crystal; space group; system; method; remark; result
Si4C3Ge; Cm; (010) surface, 4.8 Å film; DFT (PBE); -; "average nearest-neighbor distance 1.914 angstrom; vertical distance between the film's topmost and bottommost nuclei 4.700 angstrom; closest atom–atom distance 1.788 angstrom"
Hf2TiC3 (hafnium titanium carbide); Immm, no. 71; (010) slab, 6.8 Å film; DFT (PBEsol); -; "average nearest-neighbor distance 2.202 angstrom; vertical distance between the film's topmost and bottommost nuclei 4.525 angstrom; closest atom–atom distance 2.116 angstrom"
Mg2Zn2Br7Cl; -; atomically thin sheet; DFT (PBEsol); -; "average nearest-neighbor distance 2.574 angstrom; geometric thickness (center to center of the outermost atoms) 3.022 angstrom; unit cell dimension a 7.485 angstrom; length of lattice vector b 12.94 angstrom; mean separation ⟨d⟩ between bromine and its 3 closest neighbors 2.630 angstrom; mean separation ⟨d⟩ between chlorine and its 3 closest neighbors 2.505 angstrom"
rock salt InN; Fm-3m, no. 225; -; DFT (PBEsol); doubtful; average nearest-neighbor distance 2.325 angstrom
CoPtNi intermetallic; P3m1, no. 156; (11-20) slab, 5.2 Å film; DFT (PBEsol); -; "average nearest-neighbor distance 2.384 angstrom; vertical distance between the film's topmost and bottommost nuclei 4.017 angstrom; closest atom–atom distance 2.306 angstrom"
AgAu intermetallic; -; (101)-oriented film, about 10 Å thick ({111} on the underlying cubic axes), with Fe for the outermost Ag; DFT (PBE); -; "average nearest-neighbor distance 2.783 angstrom; geometric thickness (center to center of the outermost atoms) 7.201 angstrom; d_NN between a substituted site and the rest of the film 2.680 angstrom"
Fe3PtNi2 intermetallic; C2/m, no. 12; (100) slab, 15.3 Å film; DFT (PBEsol); -; "average nearest-neighbor distance 2.457 angstrom; vertical distance between the film's topmost and bottommost nuclei 13.83 angstrom; closest atom–atom distance 2.362 angstrom"
CoSO; P3m1; sheet, 1 layer; PBE+D3(BJ); -; "average nearest-neighbor distance 2.023 angstrom; geometric thickness (center to center of the outermost atoms) 2.201 angstrom; unit cell dimension a 3.011 angstrom"
graphite (C); P6_3/mmc, no. 194; atomically thin sheet, 5 layers; rev-vdW-DF2; -; "average nearest-neighbor distance 1.423 angstrom; geometric thickness (center to center of the outermost atoms) 13.27 angstrom; average interlayer spacing 3.318 angstrom"
CoCu intermetallic; Pmmn, no. 59; (001) slab, 15.0 Å film; DFT (PBEsol); -; "average nearest-neighbor distance 2.419 angstrom; vertical distance between the film's topmost and bottommost nuclei 13.75 angstrom; closest atom–atom distance 2.401 angstrom"
BaNi2PAs; I4mm; (100) surface, 4.0 Å film; DFT (PBEsol); -; "average nearest-neighbor distance 2.354 angstrom; vertical distance between the film's topmost and bottommost nuclei 3.656 angstrom; closest atom–atom distance 2.144 angstrom"
Ni2GeSi; Pmn2_1, no. 31; (010) slab, 10.7 Å film; DFT (PBE); -; "average nearest-neighbor distance 2.331 angstrom; vertical distance between the film's topmost and bottommost nuclei 9.872 angstrom; closest atom–atom distance 2.267 angstrom"